AgInMgSr in I4/mmm, no. 139
functional: PBE
remark: doubtful: it includes the strain energy of another functional's geometry
enthalpy of mixing ΔH_mix from the P4/mmm end members SrMg2Ag and SrIn2Ag: -23.28 meV atom⁻¹